First-principles data

Nb₂Te₃ in P2₁/m was studied in DFT (r2SCAN), where its density of states within about 0.4 eV of the Fermi level equals 0.485 states/eV per atom.

Within PET-MAD-S 1.6 (machine-learned potential), Au₄Pd₂Ca in I4/mmm (remark: without LO-TO splitting) is found to have a highest zone-center phonon frequency of 213 cm⁻¹.

Sr2NiRu3Ge4 in C222 was studied in DFT (r2SCAN), where its density equals 7.270 g/cm³, its mean distance to the nearest neighbour equals 2.596 Å, its lattice constant a equals 5.952 Å, its lattice constant b equals 10.67 Å, its lattice constant c equals 5.951 Å and its mean distance from Ru to its 4 nearest neighbours equals 2.419 Å.

the PbSr₂(001) surface in Pnma (slab thickness = 5.0 Å) was studied in DFT (r2SCAN), where its mean distance to the nearest neighbour equals 3.245 Å, its distance between the film's outermost nuclei equals 2.825 Å and its shortest distance between two atoms equals 3.245 Å.

A neutral Se vacancy in AlAgSe₂ in R3̄m (periodic cell with 28 atoms) was studied in DFT (r2SCAN), where its mean outward shift of the defect site's first shell of neighbours equals -0.374 Å and its largest shift of a host atom equals 2.466 Å.

Tl₃Sb₂AsTe₆ in C2/m was studied in hybrid DFT (HSE06), where its mean electron effective mass equals 0.11 electron masses.

Within TPSSh, TiInAg₃Se₄ in P4̄3m is found to have a calculated widest gap near the Fermi level of 2.011 eV and a calculated gap between filled and empty levels of 2.011 eV.

Within hybrid DFT (HSE06), a Cl-for-O substitution in Al₂CuO₄ spinel (3.12% Cl doping) is found to have a density of states within about 0.4 eV of the Fermi level of 0.000 states/eV per atom, a net spin moment of the cell of 7 μB and a largest spin moment on one atom of 0.801 μB.

A Nb-for-Ta substitution in W₃Ta₂C₅ in P6̄m2 (12.5% Nb doping) was studied in hybrid DFT (HSE06), where its density of states within about 0.4 eV of the Fermi level equals 0.322 states/eV per atom.

NbTaSi₃C₅ in P3m1 was studied in vdW-DF2, where its density of states within about 0.4 eV of the Fermi level equals 0.345 states/eV per atom.

A Te-for-Cl substitution in BaH₂O₇Cl₂ in C2/c (site fraction 1/4) was studied in DFT-PBEsol, where its calculated widest gap near the Fermi level equals 3.968 eV and its calculated gap between filled and empty levels equals 0.273 eV.

A Ta-for-Os substitution in OsNbLi₂O₆ in R3̄ (site fraction 1/4) was studied in DFT-PBEsol (remark: not the ground state; doubtful), where its substitution energy equals -6.90 eV.

A P-for-S substitution (site 2 of 6) in SnMo₃S₆Se₂ in P3m1 (site fraction 1/18) was studied in r2SCAN+rVV10, where its density of states within about 0.4 eV of the Fermi level equals 0.114 states/eV per atom.

Within DFT (r2SCAN), Cr₂Ag₂SiS₆ in C2/m (remark: not the ground state) is found to have a mean electron effective mass of 0.52 electron masses.

Within Stillinger-Weber (force field), ordered Cd₀.₆Hg₀.₄S₀.₆Se₀.₄ in C2 is found to have a bulk modulus of 60 GPa.

Within PBEsol+D3, a Hg-for-Ga substitution (site 2 of 2) in beta-Ga₂Se₃ in Cc (site fraction 1/20) (remark: doubtful: the moment doesn't fit the electron count, so bands are partly filled on this k-mesh) is found to have a net spin moment of the cell of 0.750 μB and a largest spin moment on one atom of 0.275 μB.

Within LAK, Ir₅Hf₃ in Pbam (remark: doubtful: it includes the strain energy of another functional's geometry) is found to have a formation energy of -1.01 eV per atom.

Within hybrid DFT (HSE06), the (100) surface of Cs2PbCl2Br2 in I4/mmm (11.2 Å film) is found to have a calculated smallest direct gap of 3.949 eV.

the Zr₈Sc(001) surface in I4/mmm (slab thickness = 8.8 Å) was studied in DFT (r2SCAN), where its density of states within about 0.2 eV of the Fermi level equals 1.782 states/eV per atom.

A slab cut parallel to the (100) plane of Cu₂Ba₂O₃ (around 13 Å in thickness, indices relative to the ordered structure's axes, outermost Ba exchanged for Pb) was studied in DFT-PBEsol, where its electron affinity equals 3.53 eV.

Within HISS, the MoMg₃N₄(110) surface in C2/m (slab thickness = 11.2 Å) (remark: doubtful: it includes the strain energy of another functional's geometry) is found to have a surface energy of 1.88 J/m².

Within DD-r2SCANH, Y₂C₃N₆ in C2/m is found to have a calculated widest gap near the Fermi level of 4.384 eV and a calculated gap between filled and empty levels of 4.384 eV.

A neutral S vacancy (site 2 of 2) in orthorhombic Cu₂BaS₂ (pure-element reservoirs, 40-atom supercell) was studied in hybrid DFT (HSE06) (remark: doubtful: it includes the strain energy of another functional's geometry), where its formation energy equals 3.63 eV.

Within OFR2, the NiCo₂Ti₂Si₄(112̄0) surface in P3̄m1 (slab thickness = 7.6 Å) is found to have a density of states within about 0.2 eV of the Fermi level of 0.641 states/eV per atom.

Neutral Co on the Pt site (site 3 of 5) in Pt₁₄CoV in P4/mmm (periodic cell with 32 atoms) was studied in EV93 (remark: doubtful), where its net spin moment of the cell equals 11.46 μB.

Within HISS, the SnSr₂O₄(110) surface in Cmce (slab thickness = 5.2 Å) (remark: doubtful: it includes the strain energy of another functional's geometry) is found to have a surface energy of 1.20 J/m².

A neutral In-on-Ni antisite in La2Pt3NiIn2 in P3m1 (32-atom cell) was studied in DFT (r2SCAN), where its mean outward shift of the defect site's first shell of neighbours equals 0.051 Å and its largest shift of a host atom equals 0.297 Å.

Within HSE12s, the (100) surface of FeCoGa in I4mm (7.1 Å film) is found to have a density of states within about 0.2 eV of the Fermi level of 0.218 states/eV per atom, a spin polarisation near the Fermi level of 47.97 % and a largest spin moment on one atom of 3.397 μB.

Within hybrid DFT (HSE06), the (010) surface of Ag4Al3 in Cm (5.9 Å film) (remark: doubtful: it includes the strain energy of another functional's geometry) is found to have a surface energy of 0.94 J/m².

PtCoFe in I4mm was studied in DFT-PBEsol, where its density of states within about 0.2 eV of the Fermi level equals 1.125 states/eV per atom, its mean Fermi velocity equals 2.969 10⁵ m/s, its spin polarisation near the Fermi level equals -55.67 % and its largest spin moment on one atom equals 2.767 μB.

A Si-for-Ge substitution (next to 4 Ge and 4 Zr) in AuZrGe₂ in P4/nmm (site fraction 1/16) was studied in hybrid DFT (HSE06), where its substitution energy equals 0.09 eV.

Within HLE17, Fe substituting for Al (next to 9 Al and 3 Mn) in Mn5Al8 in R3m (1 in 16) (remark: doubtful) is found to have a density of states within about 0.4 eV of the Fermi level of 0.537 states/eV per atom, a spin polarisation near the Fermi level of -38.46 %, a net spin moment of the cell of 22.16 μB and a largest spin moment on one atom of 3.091 μB.